Calculated properties

HgBeS2 (Pna2_1) by r2SCAN meta-GGA -> elastic constant (C44) 30.5 GPa, elastic constant (C55) 28.0 GPa, elastic constant (C66) 34.3 GPa
Na3MoO3N (Pmn2_1) by r2SCAN meta-GGA -> elastic constant (C44) 16.8 GPa, elastic constant (C55) 23.5 GPa, elastic constant (C66) 17.5 GPa
ordered Ba0.5Sr1.5Ge (Pmc2_1) by r2SCAN meta-GGA -> elastic constant (C44) 16.4 GPa, elastic constant (C55) 23.5 GPa, elastic constant (C66) 15.9 GPa
CuS3O9 (Cc) by r2SCAN and HSE06 -> elastic constant (C46) -0.1 GPa
Cu3PSe2S2 (Pmn2_1) by r2SCAN meta-GGA -> elastic constant (C11) 120 GPa, elastic constant (C12) 60.4 GPa, elastic constant (C13) 43.3 GPa, elastic constant (C22) 126 GPa, elastic constant (C23) 50.4 GPa, elastic constant (C33) 160 GPa
Cd2Sn2SbP3 (C2) by r2SCAN+rVV10 and r2SCAN -> elastic constant (C44) 36.0 GPa, elastic constant (C55) 24.5 GPa, elastic constant (C66) 37.4 GPa, elastic constant (C15) -10.9 GPa, elastic constant (C25) 0.5 GPa, elastic constant (C35) 8.5 GPa
NaGaCl4 (P2_12_12_1) by r2SCAN+rVV10 and r2SCAN -> elastic constant (C11) 31.6 GPa, elastic constant (C12) 11.4 GPa, elastic constant (C13) 11.4 GPa, elastic constant (C22) 29.0 GPa, elastic constant (C23) 10.0 GPa, elastic constant (C33) 24.2 GPa
K2Be2Si6O15 (Cmc2_1) by r2SCAN meta-GGA -> elastic constant (C11) 134 GPa, elastic constant (C12) 28.3 GPa, elastic constant (C13) 65.3 GPa, elastic constant (C22) 126 GPa, elastic constant (C23) 82.1 GPa, elastic constant (C33) 172 GPa
BaCaCdSb2 (Cmc2_1) by r2SCAN+rVV10 and r2SCAN -> elastic constant (C44) 17.6 GPa, elastic constant (C55) 24.9 GPa, elastic constant (C66) 38.4 GPa
HgO (P3221) by r2SCAN+rVV10 and r2SCAN -> elastic constant (C11) 67.1 GPa, elastic constant (C12) 31.1 GPa, elastic constant (C13) 36.5 GPa, elastic constant (C33) 76.9 GPa, elastic constant (C44) 16.1 GPa, elastic constant (C14) 5.7 GPa
Ag2BeSiSe4 (I-4) by r2SCAN meta-GGA -> elastic constant (C11) 88.0 GPa, elastic constant (C12) 53.3 GPa, elastic constant (C13) 52.9 GPa, elastic constant (C33) 71.0 GPa, elastic constant (C44) 19.5 GPa, elastic constant (C66) 30.7 GPa
Cs3SbS3 (P2_13) by r2SCAN+rVV10 and r2SCAN -> elastic constant (C11) 23.9 GPa, elastic constant (C12) 10.6 GPa, elastic constant (C44) 6.0 GPa
Nd4O4Se3 (Amm2) by r2SCAN meta-GGA -> elastic constant (C44) 48.6 GPa, elastic constant (C55) 8.9 GPa, elastic constant (C66) 51.8 GPa
Gd3Bi5O12 (I-43m) by r2SCAN and HSE06 -> elastic constant (C11) 133 GPa, elastic constant (C12) 33.2 GPa, elastic constant (C44) 35.1 GPa
ordered Mg0.5Cd0.5Te (Cm) by r2SCAN+rVV10 and r2SCAN -> elastic constant (C46) 4.2 GPa
ordered inverse spinel Zn2SnO4 (P4_122) by r2SCAN meta-GGA -> elastic constant (C11) 265 GPa, elastic constant (C12) 97.6 GPa, elastic constant (C13) 134 GPa, elastic constant (C33) 222 GPa, elastic constant (C44) 83.4 GPa, elastic constant (C66) 44.0 GPa
SrLa3MgAlO8 (Amm2) by r2SCAN meta-GGA -> elastic constant (C44) 91.3 GPa, elastic constant (C55) 92.2 GPa, elastic constant (C66) 95.7 GPa
BeCdSi2As4 (I-4) by r2SCAN meta-GGA -> elastic constant (C11) 119 GPa, elastic constant (C12) 50.9 GPa, elastic constant (C13) 54.5 GPa, elastic constant (C33) 118 GPa, elastic constant (C44) 58.8 GPa, elastic constant (C66) 56.7 GPa
ordered Ga0.5Al0.5N (Pmc2_1) by r2SCAN meta-GGA -> elastic constant (C44) 108 GPa, elastic constant (C55) 107 GPa, elastic constant (C66) 123 GPa
Ba2Ga2SiO7 (P2_1) by r2SCAN meta-GGA -> elastic constant (C44) 52.1 GPa, elastic constant (C55) 38.9 GPa, elastic constant (C66) 39.7 GPa, elastic constant (C15) 0.0 GPa, elastic constant (C25) -2.7 GPa, elastic constant (C35) 1.7 GPa
Ca2MgBiSb (Cmc2_1) by r2SCAN+rVV10 and r2SCAN -> elastic constant (C11) 92.3 GPa, elastic constant (C12) 31.6 GPa, elastic constant (C13) 25.0 GPa, elastic constant (C22) 70.4 GPa, elastic constant (C23) 19.2 GPa, elastic constant (C33) 41.0 GPa
Ga2Te2Se (Cc) by r2SCAN+rVV10 and r2SCAN -> elastic constant (C11) 53.6 GPa, elastic constant (C12) 14.2 GPa, elastic constant (C13) 17.3 GPa, elastic constant (C22) 37.4 GPa, elastic constant (C23) 23.8 GPa, elastic constant (C33) 89.8 GPa
Y3Si6N11 (P4bm) by r2SCAN meta-GGA -> elastic constant (C11) 274 GPa, elastic constant (C12) 141 GPa, elastic constant (C13) 56.2 GPa, elastic constant (C33) 327 GPa, elastic constant (C44) 91.4 GPa, elastic constant (C66) 143 GPa
KLaSiSe4 (P2_1) by r2SCAN+rVV10 and r2SCAN -> elastic constant (C11) 53.4 GPa, elastic constant (C12) 14.0 GPa, elastic constant (C13) 13.9 GPa, elastic constant (C22) 50.1 GPa, elastic constant (C23) 10.1 GPa, elastic constant (C33) 36.5 GPa